Simulation summary

Within LDA, the (001) face of γ-stannous fluoride (10.2 Å thick) is found to have an ionization energy of 5.72 eV.

The (11-20) face of trigonal InAlAsSb (P3m1, #156) (13.0 Å thick) was studied in r2SCAN, where its ionization energy equals 5.14 eV.

A nanosheet of monoclinic YCl$_{3}$ (yttrium chloride) (C2/m, #12) (thickness of 2 layers) was studied in HSE06@PBE, where its ionization energy equals 9.27 eV.

Within HSE06@PBE, the (010) surface of Ag2S (Cmcm) (6.9 Å film) is found to have an ionization energy of 6.79 eV.

A nanosheet of orthorhombic Sb$_{2}$S$_{3}$ (antimony trisulfide) (Pnma, #62) (1-layer) was studied in HSE06, where its ionization energy equals 5.79 eV.

The (110) face of tetragonal Sc$_{3}$In$_{2}$N$_{5}$ (I4/mmm, #139) (4.5 Å thick) was studied in PBEsol, where its ionization energy equals 4.08 eV.

Within MS2, a nanosheet of Al$_{8}$Te$_{4}$SeS$_{3}$ is found to have an ionization energy of 5.33 eV.

A nanosheet of rhombohedral GeSb$_{2}$Te$_{4}$ (GST124) (R3m, #160) (1-layer) was studied in rev-vdW-DF2 (remark: doubtful), where its ionization energy equals 4.74 eV.

Within PBEsol, the (001) face of tetragonal LaNbO$_{4}$ (lanthanum niobate) (I4$_{1}$/a, #88) (11.7 Å thick) is found to have an ionization energy of 6.71 eV.

Within PBEsol, a nanosheet of WMoSe$_{4}$ is found to have an ionization energy of 5.25 eV.

A sheet of SrPSe3 was studied in MS2, where its ionization energy equals 6.10 eV.

The (11-20) surface of CuPt-ordered Ga2AsSb (R3m) (8.3 Å film) was studied in PBE, where its ionization energy equals 4.62 eV.